CoSi (P2₁3, #198), bound I–vacancy pair, with the vacancy on the Si site,, I next to 7 Co and 6 Si by r²SCAN -> minimum I-Co distance 2.39 angstrom, minimum I-Si distance 2.84 angstrom, d(I–V_Si) with the vacancy at the nearest ideal Si site 0.01 angstrom